Calculated properties

[DFT (PBEsol)] InAl2BN4 (P-42m), +2% uniaxial strain along [001]: strain averaged over the two transverse directions = -0.618 %
[DFT (PBEsol)] AlBP2 (P3m1), +1.5% uniaxial strain along [1-100]: strain averaged over the two transverse directions = -0.247 %
[DFT (PBEsol)] GaAlN₂ (P4/mmm), +1.5% [110] uniaxial strain: strain averaged over the two transverse directions = -0.420 %
[DFT (PBEsol)] NiAs-type SnCu, -1% [0001] uniaxial strain: strain averaged over the two transverse directions = 0.255 %
[DFT (PBEsol)] tetragonal zirconia, +1% [110] uniaxial strain: strain averaged over the two transverse directions = -0.195 %
[DFT (PBEsol)] MgBe₂N₂ (P-3m1), -0.5% [0001] uniaxial strain: strain averaged over the two transverse directions = 0.069 %
[DFT (PBEsol)] Li2CN2 (I4/mmm), +1% uniaxial strain along [001]: strain averaged over the two transverse directions = -0.454 %
[DFT (PBEsol)] AlBPSb (P3m1), +0.8% [0001] uniaxial strain: strain averaged over the two transverse directions = -0.112 %
[DFT (PBEsol)] rutile ruthenium dioxide, +1% [110] uniaxial strain: strain averaged over the two transverse directions = -0.164 %
[DFT (PBEsol)] CuAu-ordered GaAlAs2 (P-4m2), -2.4% uniaxial strain along [001]: strain averaged over the two transverse directions = 0.802 %
[DFT (PBEsol)] calcite CaCO3 (R-3c), +1.5% uniaxial strain along [0001]: strain averaged over the two transverse directions = -0.398 %
[DFT (PBEsol)] AlB2-type hafnium diboride (P6/mmm), -2.4% [0001] uniaxial strain: strain averaged over the two transverse directions = 0.489 %
[DFT (PBEsol)] hexagonal zinc sulfide, -0.5% [0001] uniaxial strain: strain averaged over the two transverse directions = 0.120 %
[DFT (PBEsol)] GaBAs₂ (R3m), +3% [0001] uniaxial strain: strain averaged over the two transverse directions = -0.576 %
[DFT (PBEsol)] MoSi2-type TaNi₂, +1% [110] uniaxial strain: strain averaged over the two transverse directions = -0.225 %
[DFT (PBEsol)] alpha-tantalum hemicarbide (P-3m1), +2% [0001] uniaxial strain: strain averaged over the two transverse directions = -0.439 %
[DFT (PBEsol)] ScInN₂ (P-4m2), +1.2% [001] uniaxial strain: strain averaged over the two transverse directions = -0.475 %
[DFT (PBEsol)] Ruddlesden-Popper Sr2TiO4 (I4/mmm), -1% uniaxial strain along [001]: strain averaged over the two transverse directions = 0.264 %
[DFT (PBEsol)] BeZnS₂ (P-4m2), -2.4% [001] uniaxial strain: strain averaged over the two transverse directions = 0.873 %
[DFT (PBEsol)] diyttrium carbide (Y₂C) (R-3m), +3% [0001] uniaxial strain: strain averaged over the two transverse directions = -0.291 %
[DFT (PBEsol)] breithauptite (nickel antimonide) (P6₃/mmc), -3% [0001] uniaxial strain: strain averaged over the two transverse directions = 0.955 %
[DFT (PBEsol)] γ-TiAl (P4/mmm), -1% uniaxial strain along [110]: strain averaged over the two transverse directions = 0.359 %